Simulation summary

crystal, space group, system, method, bulk elastic modulus [GPa]
Ga4Al2PSb5, P3m1, -, SevenNet-0 (machine-learned potential), 47
Li2CdGeSe3Te, Cm, -, PET-MAD-S 1.6 (machine-learned potential), 34
Ti3VSiC2, Cmcm, -, PET-MAD-S 1.6 (machine-learned potential), 182
In4HgS3, P2/c, -, PET-MAD-S 1.6 (machine-learned potential), 43
As6WO12, R-3, -, PET-OMat-S (machine-learned potential), 4
NaLiAuF6, P-31c, -, SevenNet-l3i5 (machine-learned potential), 32
Rh7Cd, Fm-3m, -, N12, 236
InAl3NAs3, Pmm2, -, DFT-PBEsol, 83
K2CdH4, I4/mmm, -, DFT-PBEsol, 25
LaTiZr6, P-6m2, -, MACE-MPA-0 (machine-learned potential), 74
ZrNb2Si2C5, P3m1, P3m1 order with 30% unlike pairs, PET-OMat-S (machine-learned potential), 171
NaBaSrO6At, F-43m, -, PET-MAD-S 1.6 (machine-learned potential), 85
Co2Cu4Al, R3m, -, EAM (force field), 105
Ga2Sn4BiAs, Aem2, -, PET-OMat-S (machine-learned potential), 37
SnTiSe4, P-42c, -, SevenNet-l3i5 (machine-learned potential), 14
Lu6Zn4CdSi, Cmmm, -, DFT-PBEsol, 76